Crystal	Symmetry	Case	Functional	Remark	Net magnetic moment [μB per atom]
BaCoO3	Cmcm	-	HSE06	-	0.60
(001)-oriented Ti$_2$IrO$_5$ surface	C2/m	9.7 Å thick	HSE06	-	0.12
(100)-oriented V$_2$GeO$_6$ surface	C2/m	20.6 Å thick	vdW-DF2	-	0.22
EuAl2Ge2	P-3m1	(11-20) surface, 8.4 Å film	r2SCAN	-	1.40
(001)-oriented Pt$_2$Ni$_5$ surface	C2/m	5.7 Å thick	PBEsol	-	0.64
Pt$_4$NiAu	P4/mmm	-	r2SCAN	doubtful	0.35
MnNi$_5$	Cmmm	-	HSE06	-	1.29
LaMnRuP2	I-4m2	(100) surface, 8.0 Å film	PBEsol	-	0.25
V2TiMoO8	Immm	(001) surface, 9.8 Å film	r2SCAN	doubtful: the cell may not be fully relaxed	0.32
CeNbO4	I41/a	-	PBEsol+SOC	-	0.15
UAs$_2$	P4/nmm	-	PBEsol	-	0.44
(110)-oriented L10 FeNi surface	-	8.7 Å thick	mBEEF	-	1.82